Simulation summary

## Pt₃Ag₂Cu₂ (I4mm)
optB88-vdW results
formation enthalpy: -0.03 eV/atom